Simulation summary

HfSiO4 in I41/amd, Si vacancy by HSE06 (remark: v_Si(0) can rearrange into a lower defect; v_Si can rearrange into a lower defect) => acceptor ionization energy (0/-1) 2.29 eV, (0/-1) acceptor level below the conduction band 4.95 eV